DFT results

crystal & space group & system & theory & remark & electron affinity [eV] \\
\hline
PbSnS2 & C2/m & (010) surface, 10.3 Å film & HSE & - & 4.05 \\
HfSeHBr & R3m & sheet, 2 layers & r2SCAN+SOC & doubtful & 5.24 \\